DFT-r2SCAN run on Ca2HgO2Cl2 (C2/m) finished: density = 4.571 g/cm³, mean distance to the nearest neighbour = 2.378 Å, lattice constant a = 12.14 Å, lattice constant b = 3.631 Å, lattice constant c = 8.022 Å, β of the conventional cell = 128.0 °
DFT-r2SCAN run on Ag2HgGeTe4 (Pmn21) finished: energy of formation = -0.13 eV/atom
DFT-r2SCAN run on Mg2HgTe3 (#44) finished: bulk modulus = 38 GPa
DFT-r2SCAN run on LaLuO3 (P3m1) finished: volume = 14.6 Å³/atom
DSH run on PbGeAl2F10 (#5), with the lattice vectors of PbGeGa2F10 finished: calculated band gap = 8.61 eV
r2SCAN+D3(BJ)+SOC run on C5H7Cl2N5 (#62) finished: mean electron mass = 2.26 m_e
DFT-PBEsol run on Al7Ni2Nb2Ta (#8), under 8 GPa pressure finished: volume = 14.2 Å³/atom
MACE-MPA-0+D3(BJ) (machine-learned potential) run on InHg2LiS4 (#31) (remark: without LO-TO splitting) finished: top optical phonon = 405 cm-1
DFT-r2SCAN run on PbGe3Si14C2 (Pm) finished: shortest distance from Ge to its first shell of neighbours = 2.263 Å, longest distance from Ge to its first shell of neighbours = 2.442 Å
DFT (LDA) run on TaCs2OBr5 (#107), with the lattice vectors of Cs2TaOCl5 finished: hole mass (harmonic mean over directions) = 0.684 m_e
DFT-PBEsol run on Au2SnSb (P4/mmm) finished: lowest optical phonon at the zone centre (negative if imaginary) = 31.97 cm⁻¹
DFT-PBEsol run on Sn2Pb3MgS6 (#156), -1.5% biaxial strain parallel to (0001) finished: volume = 23.3 Å³/atom